Calculated properties

Pd-Au-In compound PdAu₂In (I4̄m2), neutral In vacancy (VIn), supercell of 32 atoms; r2SCAN; DOS within ~0.4 eV of EF 0.324 states/eV per atom
TiAl2 (Cmmm), Ag substituting for Ti, 12.5% Ag; WC; DOS within ~0.4 eV of EF 0.483 states/eV per atom
Pt5S4Se3Te3 (P3m1); r2SCAN; DOS within ~0.4 eV of EF 0.240 states/eV per atom
Sc-Zr-Cu-Ga compound ScZrCu₄Ga₂ (P6̄m2), neutral Cu vacancy (VCu) (next to 4 Cu, 3 Ga, 3 Sc and 1 Zr), supercell of 32 atoms; r2SCAN; DOS within ~0.4 eV of EF 0.457 states/eV per atom
Mg-Y-Au-Ga compound Mg₃Y₃Au₂Ga (P6̄2m), neutral Y vacancy (VY), supercell of 27 atoms; rev-vdW-DF2; DOS within ~0.4 eV of EF 0.665 states/eV per atom
V-Co compound VCo₇ (P6̄m2), neutral Co vacancy (Vac_Co) (site 1 of 3), supercell of 24 atoms; PBEsol (remark: doubtful); DOS within ~0.4 eV of EF 1.154 states/eV per atom; spin polarisation of the electronic states near the Fermi level -34.21 %; total spin moment per cell 21.94 μB; max. atomic spin moment ms 1.479 μB
Ni₉Al₃C (nickel aluminum carbide) (P4/mmm), Pb substituting for Al (PbAl) (site 1 of 2), 16.7% Pb doping; vdW-DF-cx (remark: doubtful: the average over energy may be far from the value at the Fermi level itself, and can even change the other way); DOS within ~0.4 eV of EF 0.598 states/eV per atom
Pd-Au-Zn compound Pd₉Au₂Zn (P4/mmm), Pt substituting for Pd (PtPd) (site 2 of 4), sublattice concentration 1/36; HISS; DOS within ~0.4 eV of EF 0.642 states/eV per atom
L12 FePd₃ (Pm3̄m), Pb substituting for Pd (PbPd), sublattice concentration 1/24; HSE06; DOS within ~0.4 eV of EF 0.374 states/eV per atom; spin polarisation of the electronic states near the Fermi level -32.26 %; max. atomic spin moment ms 3.878 μB
La-Au-Ga compound LaAuGa₂ (Cmcm); HSE06; DOS within ~0.4 eV of EF 0.277 states/eV per atom; polycrystalline shear modulus in the Voigt-Reuss-Hill approximation 46.23 GPa; Hill Young's modulus EH 117.4 GPa; νH 0.270; speed of sound (longitudinal, polycrystalline) 3.949 km/s; S-wave velocity of the polycrystalline material 2.217 km/s
Ca-Mg-Co compound Ca₂MgCo₂ (C2/m); HSE06; DOS within ~0.4 eV of EF 0.492 states/eV per atom; spin polarisation of the electronic states near the Fermi level -19.88 %; max. atomic spin moment ms 1.968 μB
Mg-Ag-Zn compound Mg₃AgZn₈ (P3m1), neutral Mg vacancy (VMg) (next to 4 Mg and 12 Zn), supercell of 36 atoms; BEEF-vdW; DOS within ~0.4 eV of EF 0.271 states/eV per atom
Ca₂NbPt₃Ge₄ (calcium niobium platinum germanide) (P4̄m2), neutral antisite Pt on the Ge sublattice (PtGe) (site 2 of 3), supercell of 30 atoms; HSE06; DOS within ~0.4 eV of EF 0.402 states/eV per atom
Nb₃CrAl₂C₂ (niobium chromium aluminum carbide) (P3m1); optB88-vdW; DOS within ~0.4 eV of EF 0.501 states/eV per atom
Ta₃Nb₂TiC₆ (tantalum niobium titanium carbide) (P1̄), neutral C vacancy (VC) (next to 2 Nb, 3 Ta and 1 Ti), supercell of 24 atoms; PBEsol; DOS within ~0.4 eV of EF 0.327 states/eV per atom
V14WMo (Cmmm), neutral V vacancy (site 5 of 6), 32-atom cell; PBEsol; DOS within ~0.4 eV of EF 1.424 states/eV per atom
RuBr3 (P63/mcm), neutral Br interstitial, 24-atom cell; HSE12s; DOS within ~0.4 eV of EF 0.225 states/eV per atom
Ir₂Si (Pnma), Bi-on-Ir substitution (site 1 of 2), 1/16 substitution; SCAN+rVV10; DOS within ~0.4 eV of EF 0.485 states/eV per atom
CuSn₂S₄ (copper tin sulfide) (Fd3̄m), neutral S vacancy (VS), supercell of 28 atoms; PBEsol; DOS within ~0.4 eV of EF 0.236 states/eV per atom
Hf-Rh-Al compound Hf₃Rh₂Al₃ (P6̄2m), Ge substituting for Al (GeAl), sublattice concentration 1/9; HISS; DOS within ~0.4 eV of EF 0.319 states/eV per atom
SrCuGe (strontium copper germanide) (P4/nmm), Ni substituting for Cu (NiCu), sublattice concentration 1/8; LDA; DOS within ~0.4 eV of EF 0.563 states/eV per atom
Zr-Zn-Ga compound Zr₂ZnGa₃ (R3̄m), neutral antisite Zn on the Ga sublattice (ZnGa), supercell of 24 atoms; PBEsol; DOS within ~0.4 eV of EF 0.514 states/eV per atom
Pd₅Au₂Te (palladium gold telluride) (C2/m), Cu substituting for Pd (CuPd) (next to 8 Pd and 4 Te), sublattice concentration 1/20; r2SCAN; DOS within ~0.4 eV of EF 0.533 states/eV per atom
Sn3Ge7 (Imm2), neutral Ge vacancy (site 3 of 7), 30-atom cell; SOGGA; DOS within ~0.4 eV of EF 0.244 states/eV per atom